Calculated properties

Calculations on tetragonal Hf-Zn-Ga compound HfZnGa3 (space group No. 123) with GGA-PBE yield a volume of 17.6 Å³/atom.
With r²SCAN, we obtain for hexagonal sodium tungsten molybdenum sulfide Na2W3Mo3S6 (space group No. 174) a volume of 19.6 Å³/atom.
With r2SCAN+U, we obtain for triclinic manganese fluoride Mn4F11 (space group No. 1) a volume of 14.3 Å³/atom.
With r²SCAN, we obtain for KRuO3 (space group Cmcm) a volume of 13.4 Å³/atom.
Calculations on monoclinic K5IO6 (space group No. 12) with r²SCAN yield a volume of 17.2 Å³/atom.
Calculations on trigonal nickel manganese sulfide NiMnS2 (space group No. 156) with r²SCAN yield a volume of 17.5 Å³/atom.
With r²SCAN, we obtain for cubic ruthenium hafnium germanide Ru2HfGe (space group No. 225) a volume of 15.0 Å³/atom.
With r²SCAN, we obtain for hexagonal Ca-Zn-Tl compound CaZnTl (space group No. 187) a volume of 24.1 Å³/atom.